compound & case & method & remark & result \\
\hline
hydroxylated α-cristobalite SiO$_2$(101) with 4.9 single silanols per nm² & etch step (*NH)3SiF + HF(g) + HF(g) → (*NH)2SiF2 + *NH2 + HF(g) (HF breaking the Si-N back bond, with a second HF as the proton's relay; NH in place of three of the site's O neighbours), 1.63 nm² cell & r2SCAN+rVV10 & the saddle covers only a later part of the step & ZPE(TS) − ZPE(adsorbed state) 0.02 eV; ZPE correction to E$_{TS}$ (referenced to separated reactants) 0.19 eV \\
Si(110) surface with each topmost Si atom bonded to one F atom & etch step F2(g) → F (on a further Si) + F (on the site's neighbour Si), with the surface's Si-Si parted (the first reaction of F2 near the Si-Si chain bond of (*Si)(*SiF)2SiF), 1.25 nm² cell & r2SCAN+rVV10 & - & ΔE$_{ZPE}$, adsorbed reactant to TS -0.03 eV; zero-point vibrational energy (ZPVE) contribution to the transition state energy relative to isolated reactants -0.01 eV; ΔE$_{ZPE}$ of adsorption into the pre-reaction state 0.02 eV; zero-point term in the energy of reaction, referenced to the separated reactants 0.09 eV \\
Ge(100)-(2×1), with one SH and one H on each dimer, and every SH on the same side of the row & reaction S-H* + WF6 → S-WF5* + HF (first ligand exchange), 1.28 nm² cell & r2SCAN+rVV10 & - & change in activation energy on including ZPE, with the adsorbed state as the initial state -0.03 eV; zero-point vibrational energy (ZPVE) correction to the TS energy, relative to the separated reactants -0.02 eV; ZPE(adsorbed state before reaction) − ZPE(separated reactants) 0.01 eV; change in the reaction energy on including ZPE, for separated reactants going to separated products -0.02 eV \\
(0001) surface of α-Al$_2$O$_3$, hydroxylated with 15.3 bridging OH per nm² & reaction O-H* + O-Si(OH)3* → (O)2Si(OH)2* + H2O (condensation; following O-H* + SiCl4 → O-SiCl3* + HCl and then O-SiCl3* + H2O → O-SiCl2(OH)* + HCl and then O-SiCl2(OH)* + H2O → O-SiCl(OH)2* + HCl and then O-SiCl(OH)2* + H2O → O-Si(OH)3* + HCl; the grafted Si is bonded to one O of the surface), 1.37 nm² cell & r2SCAN+rVV10 & - & ZPE correction to E$_a$ -0.13 eV; ΔZPE of the reaction to the separated products -0.17 eV \\
bare Cu$_2$O(111) slab & etch step CF4(g) → CF3 (near the surface, with no covalent bond to it) + F (on 1 Cu), with the surface's Cu-Cu and Cu-Cu formed (CF4 breaking its C-F bond), 1.24 nm² cell & r2SCAN+rVV10 & the surface is metastable, as it has a lower form & ΔE$_{ZPE}$, adsorbed reactant to TS -0.09 eV; zero-point vibrational energy (ZPVE) contribution to the transition state energy relative to isolated reactants -0.09 eV; ΔE$_{ZPE}$ of adsorption into the pre-reaction state 0 eV; zero-point term in the energy of reaction, referenced to the separated reactants -0.06 eV \\
(0001)-oriented 4H-SiC in which every outermost silicon atom carries one hydrogen atom & etch step (*C)3Si• + HF(g) → (*C)3SiF + H(g) (the dangling bond taking F from HF), 0.98 nm² cell & r2SCAN+rVV10 & on the hexagonally stacked one of this polytype's two terraces & ΔE$_{ZPE}$, adsorbed reactant to TS -0.13 eV; zero-point vibrational energy (ZPVE) contribution to the transition state energy relative to isolated reactants -0.10 eV; ΔE$_{ZPE}$ of adsorption into the pre-reaction state 0.03 eV; ZPVE term in ΔE$_r$ (sep. reactants → sep. products) -0.16 eV \\
β-Si$_3$N$_4$(0001) surface with 6.0 OH groups and 6.0 NH groups per nm² & etch step (*N)2(*NH)Si(OH) + H2O(g) + H2O(g) → (*N)2Si(OH)2···*NH2 + H2O(g) (H2O adding across the Si-N back bond (to *NH), with a second H2O as the proton's relay), 1.50 nm² cell & r2SCAN+rVV10 & the surface is metastable, as it has a lower form & ΔE$_{ZPE}$, adsorbed reactant to TS -0.11 eV; zero-point vibrational energy (ZPVE) contribution to the transition state energy relative to isolated reactants 0.10 eV; zero-point contribution to the pre-reaction co-adsorption energy of the two molecules 0.21 eV; ZPVE term in ΔE$_r$ (sep. reactants → sep. products) 0.16 eV \\
bare InP(111)A-(2×2) & reaction H2S(g) → SH* + H* (dissociative adsorption; SH goes to the In atom and H to the P atom) at two bonded surface atoms (bare In and bare P), 1.80 nm² cell & r2SCAN+rVV10 & - & change in activation energy on including ZPE, with the adsorbed state as the initial state -0.09 eV; zero-point vibrational energy (ZPVE) correction to the TS energy, relative to the separated reactants -0.03 eV; ZPE(adsorbed state before reaction) − ZPE(separated reactants) 0.06 eV; change in the product's energy relative to the separated reactants on including ZPE 0.05 eV \\
GaN(10-10), with one NH2 on each top Ga and one H on each top N & etch step *Ga + *NH + HF(g) + HF(g) → *Ga-F + *NH-H + HF(g) (HF splitting its H-F bond over Ga and NH, with a second HF as the proton's relay), 0.99 nm² cell & r2SCAN+rVV10 & other bonds change too; the saddle covers only a later part of the step; the saddle may be that of another motion & zero-point correction to the activation barrier (from the start of the path) 0.01 eV; zero-point vibrational energy (ZPVE) contribution to the transition state energy relative to isolated reactants 0.20 eV \\
F-covered W(110) (0.9 F atoms per nm² on the terrace) & etch step *WO2F + *F → WO2F2(g) (the W is an adatom, and takes F from the terrace), 1.13 nm² cell & r2SCAN+rVV10 & the saddle may be that of another motion & ZPE correction to E$_a$ -0.01 eV \\
amorphous InGaZnO$_4$ with a surface OH density of 6.9 nm⁻² & reaction O-H* + InCl3 → O-InCl2* + HCl (first ligand exchange), 1.16 nm² cell & r2SCAN+rVV10 & a more strongly bound state lies off this path; one patch of a glass that a learned potential made; the gas binds more strongly elsewhere, from where a barrier would be higher & change in zero-point energy from the adsorbed initial state to the transition state -0.11 eV; change in zero-point energy upon adsorption, before any reaction 0.04 eV \\
otherwise clean pseudomorphic Si$_{0.5}$Ge$_{0.5}$(001)-2×1 on Si (−2.0% in-plane strain) & reaction AlCl2* → AlCl* + Cl* (decomposition of an adsorbed fragment; the group's Cl moves to a surface Si atom that is two bonds from its site, and its Al atom bonds to a surface Si atom that is bonded to its site) at the two atoms of one dimer (Si-AlCl2 and Si-Cl), 2.36 nm² cell & r2SCAN+rVV10 & one random arrangement of the alloy; the surface rearranged as it relaxed & ΔE$_{ZPE}$ of activation 0.00 eV; zero-point energy correction to the reaction energy 0.01 eV \\